First-principles data

r²SCAN gives CsCuBr3 (C222_1) (biaxial ε_∥ = -1.5%, (010) plane) a calculated direct gap E_g,dir of 0.419 eV.